First-principles data

## In vacancy near the interface of Al2O3 on cation-terminated In0.5Ga0.5As(001), in In0.5Ga0.5As, 0.3 Å from Al2O3/In0.5Ga0.5As interface 2, lower cation-terminated In0.5Ga0.5As(001) face, site coordinated by 2 As and 3 O
HISS results
remark: one site in one model; one charge is only metastable; the defect moves or rebonds away from this site; includes a wider rearrangement of the stack; not converged with the cell's size; the same calculation in HSE06 missed its lab check
ε(+2/+1) − E_VBM, In0.5Ga0.5As: -0.59 eV
ε(+1/0) − E_VBM, In0.5Ga0.5As: 0.89 eV

## an In vacancy near the interface of pseudomorphic In0.5Ga0.5As on InP(001), 3.7 Å into the InP from interface 1, at a site bonded to 4 P
r²SCAN results
remark: one site in one model; one charge is only metastable; the same calculation in HSE06 missed its lab check
ε(-2/-3) − E_VBM, In0.5Ga0.5As: 0.29 eV